amorphous InGaZnO4 of low density (4.75 g/cm³), O atom (bonded to 2 In and 1 Ga; 2.95 Å from the defect) at interstitial H (charge +1; as a hydroxyl; nearest metals In at 2.5 Å, In at 2.5 Å, Zn at 2.6 Å, In at 2.7 Å and In at 2.7 Å) / r2SCAN (remark: not checked against measurements; a learned potential made the glass; without the cell's charged background, about 0.2 eV higher per unit of positive charge; with the core hole its sign may differ) / initial-state O 1s core-level shift (CLS) from the mean O binding energy in the defect-free film 0.31 eV / O 1s binding energy shift without final-state effects, relative to the same atom in the absence of the defect 0.28 eV
OH-terminated α-cristobalite SiO₂(101), 4.9 single SiOH/nm², reaction O-Hf(C5H5)(OH)2* + H2O → O-Hf(OH)3* + CpH (co-reactant's ligand exchange; following O-H* + HfCp(NMe2)3 → O-Hf(C5H5)(NMe2)2* + HNMe2 and then O-Hf(C5H5)(NMe2)2* + H2O → O-Hf(C5H5)(NMe2)(OH)* + HNMe2 and then O-Hf(C5H5)(NMe2)(OH)* + H2O → O-Hf(C5H5)(OH)2* + HNMe2; the grafted Hf is bonded to one O of the surface), periodic surface cell, 1.63 nm² / transition-state theory on ωB97M-V//r²SCAN+rVV10 (remark: r2SCAN+rVV10 missed its lab check on barriers; a higher saddle may lie on the way) / log10[k(300 °C)/s⁻¹], starting from the adsorbed state 1.7 / log10[k(400 °C)/s⁻¹], starting from the adsorbed state 3.3
the gas-phase dissociation SbMe2(SMe)⁻ → SbMe(SMe)⁻ + CH3 / ωB97M-V//ωB97X-D3(BJ) (remark: not checked against measurements) / energy change on dissociation at 0 K 1.15 eV
Ru(0001) (clean surface), reaction HfCl4 → HfCl3* + Cl* at a full inhibitor layer of butylamine (bound by BuNH2 → C4H10N* + ½ H2; 2.5 per nm²), less one molecule per cell,, 1.57 nm² slab cell, gas phase at 10 Pa / transition-state theory on r²SCAN+rVV10 (remark: not checked against measurements; the product can fall back, so it assumes a further step that takes 1 s; with estimated vibrations) / log10 of the site-normalized net reaction rate in s⁻¹ at 150 °C, with competing channels neglected -0.8 / log10 of the site-normalized net reaction rate in s⁻¹ at 250 °C, with competing channels neglected -0.6 / log10 of the site-normalized net reaction rate in s⁻¹ at 350 °C, with competing channels neglected -0.4
gallium(III) arsenide (GaAs) (space group F-43m), substitutional Mg on the Ga site at the (111) intrinsic stacking fault, charge state -1, relative to its bulk site on the lower-energy side of the polar fault / PBEsol on rescaled r²SCAN geometries (VASP) (remark: not checked against measurements; uncertain by about 0.005 eV from the potential step across the fault) / site energy ΔE in a hexagonal (h) stacking environment, 0.4 Å from the centre of the planar defect towards the cation-terminated face -0.038 eV / E_site (hexagonal stacking, 2.9 Å from the fault midplane toward the anion face) -0.025 eV
hydrogenated amorphous silicon, with 10% H (modelled as H12Si108), reaction Si-H + H2 → Si-H + H2 of one molecule with one Si-H bond, at one 1.49 Å bond picked as typical, with the attacked Si bonded to 1 H and 3 Si, and the leaving H to 1 Si / PBE0-D3(BJ) on r²SCAN+rVV10 geometries (remark: a learned potential made the glass) / calculated zone-center band gap of the bare supercell before adding the molecule 2.33 eV / calculated Γ-point band gap of the supercell in the pre-reaction complex 2.35 eV / calculated electronic gap of the cell at k = 0 in the transition state (TS) 2.28 eV / calculated supercell band gap at Γ in the product state 2.33 eV
MoCl₄* → MoCl₃* + Cl* on Mo(110) precovered with 8.0 Cl/nm², cell cross-section 1.12 nm^2 / RPBE//rev-vdW-DF2 (remark: the layer rearranges into a higher form than its reference, and a lower one may exist; an adsorbed state may be short-lived; the barrier may be far too high, as the path may not begin at the reactant's lowest pose; the reactant is unbound in this method, so this means little) / activation energy (Ea) relative to the adsorbed reactant state 0.35 eV
amorphous Al2SiO5, one H2O molecule / r²SCAN+rVV10 (remark: not checked against measurements; a learned potential made the glass; for the intact gas, which may also react with the glass) / solution energy E_sol at the lowest-energy site (gas-phase reference, negative = bound, median over 5 simulation cells) -1.26 eV / E_sol + ΔZPE (lowest-energy site, free-gas reference, negative if bound, median of 5 cells) -1.14 eV
vacant O site near the boundary between non-crystalline Al₂O₃ and non-crystalline InGa₃Zn₂O₈, 0.3 angstroms inside the InGa₃Zn₂O₈ (amorphous) from interface 1 / HSE06 (remark: one site in one model; one charge is only metastable; the glass itself may hold the carrier; includes a wider rearrangement of the stack; a lower structure may be missing; this method missed its lab check) / +2/+1 trap level above the valence band edge of amorphous InGa₃Zn₂O₈ 3.70 eV / +2/0 trap level above the valence band edge of amorphous InGa₃Zn₂O₈ 2.92 eV
a-Al₂O₃ slab with 7.2 surface OH per nm², Mo(C6H6)2 adsorbed on a full inhibitor layer of (dimethylamino)trimethylsilane (bound by SiMe3(NMe2) + H* → SiC3H9* + C2H7N; 2.7 per nm²), less one molecule per cell,, simulation cell cross-section 1.11 nm² / HSE06-D3(BJ)//r²SCAN+rVV10 (remark: not checked against measurements; a structure isn't fully relaxed; one patch of a glass that a learned potential made; the slab has a lower form) / molecular adsorption energy (negative if bound) -1.09 eV
dissociative electron attachment to gas-phase GeH₃(vinyl) yielding C₂H₃⁻ and neutral GeH₃ / PBE0-D3(BJ)//ωB97X-D3(BJ) (remark: not checked against measurements) / reaction threshold energy from thermochemistry at 0 K 3.02 eV
isolated neutral Se–Sb atom pair, lowest-lying state found, unrestricted orbitals / scalar-relativistic ωB97M-V (remark: unlike r2SCAN's) / difference between the numbers of majority- and minority-spin electrons at 0.45 Å 3 / difference between the numbers of majority- and minority-spin electrons at 0.6 Å 1 / difference between the numbers of majority- and minority-spin electrons at 0.7 Å 1
vapor-phase N₂H₄ addition to MoO₂I₂ producing MoO(NH₂NH)(OH)I₂ / ωB97X-D3(BJ) / partial charge on the product's molybdenum atom (Hirshfeld scheme) 0.73 e
amorphous In-Ga-Zn oxide (In:Ga:Zn = 1:3:2), O atom (bonded to 2 In, 1 Ga and 1 Zn; 3.79 Å from the defect) at an O vacancy holding one H (charge +1; as H on metal; the missing O was bonded to 1 In, 1 Ga and 1 Zn; nearest metals Zn at 1.7 Å, Ga at 2.0 Å, In at 2.6 Å, Ga at 3.1 Å and Ga at 3.2 Å) / HSE06 on r²SCAN geometries (remark: such values missed their lab check; a learned potential made the glass; the sign means little, as η is near 1) / ¹⁷O quadrupole coupling constant (C_Q) 3.09 MHz
sinoite (disilicon dinitride oxide), Hᵢ–P_Si, charge +1, spin 1/2, about C1 symmetry, nucleus: O with 2 Si at 1.62 Å, 2.44 Å from the atom with the most spin / HSE06 (remark: this charge is never the stable one) / net p-electron spin within the atom's projector augmented-wave sphere 0.015 electrons
gas-phase reaction Ge(C5Me5)2 → Ge(C5Me5) + C5Me5 / ωB97M(2)//PBE0-D3(BJ) (remark: not checked against measurements) / bond dissociation energy at 298 K (as an enthalpy) 260.0 kJ/mol
surface reaction CpAl(CH₃CH(CH₂)CH₃)2(ads) → CpAl(CH₃CH(CH₂)CH₃)(ads) + CH₃CH(CH₂)CH₃(ads) on Al/Sc-terminated Al₃Sc(111) / harmonic transition-state theory on rev-vdW-DF2 (remark: this method missed its lab check on barriers) / log10 of the forward rate constant in s⁻¹ at 200 °C 6.8 / log10 of the forward rate constant in s⁻¹ at 300 °C 7.8 / log10 of the forward rate constant in s⁻¹ at 400 °C 8.5 / log10 of the reverse rate constant in s⁻¹ at 300 °C, per site at unit coverages 5.7 / log₁₀ of the surface reaction probability per collision from the gas phase at 300 °C 0.0
RuCl₂(CO)₃(ad) + Al(CH₃CH(CH₂)CH₃)2(ad) → RuCl(CO)₃(ad) + Al(CH₃CH(CH₂)CH₃)2Cl(ad) on RuAl(100) (Al-terminated) / harmonic transition-state theory on r²SCAN+rVV10//rev-vdW-DF2 (remark: the same calculation in rev-vdW-DF2 missed its lab check on barriers) / log₁₀(k1/s⁻¹), forward step, per site with θ = 1 for each adsorbed reactant, T = 200 °C 4.8 / log₁₀(k1/s⁻¹), forward step, per site with θ = 1 for each adsorbed reactant, T = 300 °C 6.2 / log₁₀(k1/s⁻¹), forward step, per site with θ = 1 for each adsorbed reactant, T = 400 °C 7.2 / log10 of the reverse rate constant in s⁻¹ at 300 °C, per site at unit coverages -4.2
Al3Ir (space group P63/mmc), interstitial O / r2SCAN (remark: the lattice has imaginary phonons in one or more functionals) / ΔV_rel, 192-site supercell 6.1 Å³ / minimum interatomic distance between the defect atom and Al 1.84 Å / QTAIM charge of the O defect atom -1.89 e
polar orthorhombic (Pca21) ZrO₂ with Si on 3.12% of the cation sites, unstressed, one Zr₃₁SiO₆₄ SQS, uniform polarization inversion, polar → tetragonal → reversed polar / HSE06 on r²SCAN+rVV10 geometries / calculated bandgap (at the transition state) 5.59 eV
tetragonal (P4mm) BaTiO₃(001) sandwiched between short-circuited Cr(001) electrodes, 16 cation planes thick, ending in TiO2 below and BaO above, bcc Cr strained to fit the film, single domain, polarized away from the top interface, planes counted from the interface that the polarization points away from / r²SCAN+rVV10 (remark: not checked against measurements; an interface reacted) / out-of-plane polar off-centering of cations relative to anions in cation plane 13 0.11 Å / out-of-plane polar off-centering of cations relative to anions in cation plane 14 0.12 Å / out-of-plane polar off-centering of cations relative to anions in cation plane 15 0.10 Å / out-of-plane polar off-centering of cations relative to anions in cation plane 16 0.08 Å
Si–N bond cleavage by OH⁻ at Si(NH₂)₂-NH in the Si(NH₂)₂NH(SiH₂NH) ring (silicon nitride cluster model) in aqueous solution, 3 additional explicit water molecules, 1 M etchant, associative mechanism / DLPNO-CCSD(T)/CBS//B3LYP-D4 plus ωB97M-V/SMD solvation (remark: this method missed its lab check; ωB97M-V's Si-N barriers are far below those from measured etch rates) / activation free energy at 25 °C (largest rise from the reactants or any earlier minimum) 60.0 kJ/mol / log10(k_Eyring/s⁻¹) per bond at 25 °C with 1 mol/L etchant 2.3
isolated neutral Kr–Pb atom pair, classical trajectories on the repulsive branch of the lowest potential curve found, at the stated c.m. energy / scalar-relativistic LDA (remark: not checked against measurements) / σm at 100 eV 5.57 Å² / σm at 300 eV 3.50 Å² / σm at 1000 eV 1.98 Å² / σm at 3000 eV 1.08 Å²
lone chromium atom on a free-standing one-layer 1H-MoS₂ membrane with a top-side S vacancy dimer, where the adatom comes to rest after approaching the upper face / r²SCAN+rVV10 / QTAIM charge of Cr 0.73 e / Hirshfeld magnetic moment of Cr 4.04 Bohr magnetons / net magnetic moment (spin) 4 Bohr magnetons / closest Cr–S distance 2.56 Å / closest Cr–Mo distance 2.61 Å